We ran PBE0-D3(BJ) on the gas-phase reaction InMe2(dmp) + HF → InMe2F + NMe2Pr (dmp: 3-dimethylaminopropyl) (remark: not checked against measurements; the barrier from the reactants' complex may be much higher) and found that its ΔH‡ (298 K), one step, relative to separated reactants is 15.7 kJ mol⁻¹ and its entropy of activation at 298 K and 1 bar (elementary step, from separated reactants) is -146 J/(mol K).

When the gas-phase reaction MoCpH(CO)3 + NH3 → MoH(NH2)(CO)3 + CpH is calculated with PBE0-D3(BJ) (remark: not checked against measurements; the saddle lies below the separated products; the barrier from the reactants' complex may be much higher), the ΔH‡ (298 K), one step, relative to separated reactants is 187.6 kJ mol⁻¹ and the entropy of activation at 298 K and 1 bar (elementary step, from separated reactants) is -157 J/(mol K).